the first transition state in the aqueous cleavage of the Si-O bond of SiF3-OB(OH)3⁻ (a cluster model of borosilicate glass) by water (helped by H3PO4) (3 further explicit waters, etchant at 1 mol/L, associative path; at this point: Si-O forms) was studied in ωB97M-V/SMD//B3LYP-D4, where its Wiberg index of the scissile Si–O bond to the leaving group equals 0.84, its IAO charge on the central Si atom equals 2.07 e, its partial charge on the leaving oxygen from intrinsic atomic orbital analysis equals -0.90 e and its Wiberg index for the partially formed Si-O bond equals 0.14. An O atom (bonded to 3 In and 1 Ga; 3.47 Å from the defect) at interstitial H (charge +1; as a hydroxyl; nearest metals Ga at 2.5 Å, In at 2.7 Å, Ga at 2.9 Å, Ga at 3.2 Å and In at 3.2 Å) in amorphous indium gallium oxide with an atomic In:Ga ratio of 3:1 was studied in r2SCAN (remark: not checked against measurements; a learned potential made the glass; without the cell's charged background, about 0.2 eV higher per unit of positive charge; with the core hole its sign may differ), where its initial-state O 1s core-level shift (CLS) from the mean O binding energy in the defect-free film equals 0.59 eV and its change in the atom's initial-state O 1s binding energy on introducing the defect equals 0.38 eV. Within HSE06 ΔSCF on r2SCAN geometries, a Ga atom (neighbours O at 1.92, 1.94, 1.99 and 1.99 Å; H at 1.66 Å; nearest metal Zn at 2.71 Å; 1.66 Å from the defect) at an O vacancy holding one H (charge -1; as H on metal; the missing O was bonded to 1 In, 1 Ga and 2 Zn; nearest metals Zn at 1.7 Å, Ga at 2.0 Å, Zn at 2.3 Å, In at 2.5 Å and Zn at 3.2 Å) in InGaZnO4 (amorphous, low density, 4.75 g/cm³) (remark: not checked against measurements; a learned potential made the glass; it may ionize in a larger cell; metals trap two of the electrons, and in HSE06 such forms are almost never as stable as charge +1; without the cell's charged background, about 0.2 eV higher per unit of positive charge) is found to have a ΔBE(Ga 2p) relative to the Ga mean in the defect-free film of -0.20 eV. Within RPBE, Sc(Ti) in rock salt TiC (space group Fm-3m) (remark: not checked against measurements) is found to have a principal value of the isotropic elastic dipole tensor, P (positive = expansive) of 6.5 eV. Within PBEsol on r2SCAN+rVV10 geometries, a shorted Hf0.5Zr0.5O2-based FeCAP (Pca21 phase, (111) orientation) with VN(111) electrodes terminated by nitrogen (film thickness 6 cation planes, ordered cation arrangement, misfit strain taken up by rock-salt VN, sharp interfaces, no domain walls, P measured from cubic fluorite) (remark: not checked against measurements; the electrode is strained by up to 6.9%; an electrode reconstructed) is found to have an out-of-plane E-field in the film (negative if depolarizing) of -0.8 MV/cm. formation of the Cl⁺ fragment ion from gaseous RuF2Cl⁺ by neutral loss of RuF2 was studied in ωB97M-V//ωB97X-D3(BJ) (remark: not checked against measurements; a ground state's spin is unsure), where its energy change on dissociation at 0 K equals 4.96 eV. The reaction AsH3(g) → AsH2* + H* (dissociative adsorption) at the two atoms of one dimer (bare Si and bare Si) on clean Si(001)-2x1, one subsurface As just under the site (2.36 nm² supercell) was studied in r2SCAN+rVV10, where its zero-point vibrational contribution to the activation energy out of the adsorbed precursor state equals -0.09 eV, its zero-point correction to E_TS, with the separated reactants as the zero of energy equals -0.01 eV, its zero-point correction to E_ads before reaction equals 0.07 eV and its zero-point vibrational energy (ZPVE) correction to the reaction energy of the product relative to the separated reactants equals 0.07 eV. Within r2SCAN, an extra Cu atom in amorphous Hf2Si2O5N2 (mean over cells' lowest sites) (remark: not checked against measurements; a learned potential made the glass) is found to have a (+2/+1) thermodynamic transition level above the valence band edge of 0.57 eV and a (+1/-1) thermodynamic transition level above the valence band edge of 2.39 eV.